Computed values

Within r2SCAN-D4//ωB97X-D3(BJ), the gas-phase dissociation P(OH)(OiPr)2 → P(OH)(OiPr) + OiPr (remark: not checked against measurements) is found to have a bond dissociation energy at 0 K of 3.77 eV.
A C atom (in a molecule with no bond to the surface; bonded to 2 H and 2 C; one of 2 alike) of intact adsorbed butanal on α-cristobalite SiO2(101) with OSiMe3 and OH coverages of 2.4 and 2.4 nm⁻² (adsorbed at a surface density of 0.61 × 10¹⁴ per cm²) was studied in r2SCAN ΔSCF on r2SCAN+rVV10 geometries (remark: not checked against measurements; one of several forms of this termination; at best metastable, as a reacted form is lower), where its core-level C 1s binding-energy shift (relative to C bonded to 2 H and 2 C in gaseous butanal, a mean over 2 such atoms) equals -0.89 eV, its initial-state part of the C 1s shift (relative to C bonded to 2 H and 2 C in gaseous butanal, a mean over 2 such atoms) equals 0.06 eV and its final-state (screening) part of the C 1s shift (relative to C bonded to 2 H and 2 C in gaseous butanal, a mean over 2 such atoms) equals -0.95 eV.
The reaction CH3* + H* → CH4(g) (recombinative desorption) at two top atoms that face each other across a trough (Al-CH3 and As-H) on (110) face of AlAs, otherwise bare (cell area 1.36 nm²) was studied in HSE06-D3(BJ)//r2SCAN+rVV10 (remark: r2SCAN+rVV10 missed its lab check on barriers), where its reaction barrier equals 1.10 eV and its reverse activation energy relative to the adsorbed products equals 1.68 eV.
boundary diffusion of Mg in hcp Ru along the (10-11)[1-210] symmetric tilt boundary was studied in PBEsol (remark: the same calculation in r2SCAN missed its lab check), where its migration energy of the Mg–vacancy pair on Ru sites along [1-210] equals 2.10 eV and its migration energy of the Mg–vacancy pair on Ru sites along [10-1-2] equals 2.77 eV.
Within PBEsol on HSE06 geometries, substitutional Ca on the Al site complexed with substitutional Si on the Al site in α-alumina (charge -1, spin 1/2, about C1 symmetry, nucleus: Al with 6 O at 1.83 to 2.02 Å, 3.43 Å from the atom with the most spin) (remark: this charge is never the stable one) is found to have a ²⁷Al quadrupolar coupling constant of 2.77 MHz and a net spin within the atom's Voronoi cell of 0.009 electrons.
Within r2SCAN+rVV10, the reaction H(g) + NH2* → NH* + H2(g) (abstraction by a radical) at a surface C atom on otherwise H-covered diamond(111) (a neighbouring C bears H, 0.88 nm² cell) (remark: this method missed its lab check on barriers) is found to have an activation energy from the adsorbed state of 0.34 eV, a relative energy of the transition state (zero = separated reactants) of 0.19 eV, a reverse activation energy from the adsorbed products of 0.56 eV and an overall activation energy, largest rise from any state to a later one, with desorption included of 0.34 eV.
a single Pt adatom on W(211) was studied in r2SCAN+rVV10 (remark: this method missed its lab check on barriers; the program warned about an electronic state; the slab's magnetism may be an artefact), where its lowest hopping diffusion barrier equals 0.464 eV.
An ordered monolayer of the alcohol C18H38O (R-OH → RO* + H*, R = octadecyl, H* on a surface anion) on pristine (010) surface of β-Ga2O3 was studied in optB88-vdW on rev-vdW-DF2 geometries (remark: not checked against measurements; the uncoated surface has a lower, rebuilt form; a small difference, which magnifies errors; at one density or more, includes a rearrangement of the surface), where its grafting energy per additional molecule between grafting densities of 1.46 and 2.91 nm⁻² (negative = favourable) equals -3.5 eV.